First-principles data

Formula & Case & Method & Remark & Result \\
\hline
a-HfO2 with a surface OH coverage of 6.7 per nm² & CF3COOH adsorbed, 1.19 nm² cell & transition-state theory on optB88-vdW//r²SCAN+rVV10 & not checked against measurements; one patch of a glass that a learned potential made & Arrhenius activation energy of molecular desorption (250 °C) 1.12 eV; log10 of the rate constant of molecular desorption in s⁻¹ (150 °C) 4.8; log10 of the rate constant of molecular desorption in s⁻¹ (250 °C) 7.4; log10 of the rate constant of molecular desorption in s⁻¹ (350 °C) 9.1; log10 of the rate constant of molecular desorption in s⁻¹ (450 °C) 10.3 \\
amorphous SiO2 with 4.1 OH per nm² & bis(cyclopentadienyl)dimethylhafnium adsorbed on a full inhibitor layer of acetic acid (bound by AcOH + OH* → C2H3O2* + H2O; 3.4 per nm²), 1.45 nm² cell & transition-state theory on r²SCAN+rVV10 & not checked against measurements; one patch of a glass that a learned potential made; the slab has a lower form; with estimated vibrations & Arrhenius activation energy of molecular desorption (250 °C) 0.69 eV; log10 of the prefactor of molecular desorption in s⁻¹ (250 °C) 17.8; log10 of the rate constant of molecular desorption in s⁻¹ (150 °C) 9.6; log10 of the rate constant of molecular desorption in s⁻¹ (250 °C) 11.2; log10 of the rate constant of molecular desorption in s⁻¹ (350 °C) 12.2 \\
bare W(110) surface & (cyclopentadienyl)tris(dimethylamido)hafnium adsorbed on a full inhibitor layer of butyl(dimethylamino)dimethylsilane (bound by SiMe2(nBu)(NMe2) → SiC8H20N* + ½ H2; 2.0 per nm²), 1.48 nm² cell & transition-state theory on r²SCAN+rVV10 & not checked against measurements; with estimated vibrations & Arrhenius activation energy of molecular desorption (250 °C) 0.88 eV; log10 of the prefactor of molecular desorption in s⁻¹ (250 °C) 19.1; log10 of the rate constant of molecular desorption in s⁻¹ (150 °C) 8.6; log10 of the rate constant of molecular desorption in s⁻¹ (250 °C) 10.6; log10 of the rate constant of molecular desorption in s⁻¹ (350 °C) 12.0 \\
bare Cu(111) surface & tetrakis(dimethylamido)hafnium adsorbed on a full inhibitor layer of 1,2,4-triazole (bound by triazole → C2H2N3* + ½ H2; 5.4 per nm²), less one molecule per cell,, 1.48 nm² cell & transition-state theory on optB88-vdW//r²SCAN+rVV10 & not checked against measurements; a better pose may have been missed; the inhibitors move aside, over an unknown barrier; with estimated vibrations & Arrhenius activation energy of molecular desorption (250 °C) 1.55 eV; log10 of the rate constant of molecular desorption in s⁻¹ (150 °C) 3.8; log10 of the rate constant of molecular desorption in s⁻¹ (250 °C) 7.4; log10 of the rate constant of molecular desorption in s⁻¹ (350 °C) 9.7 \\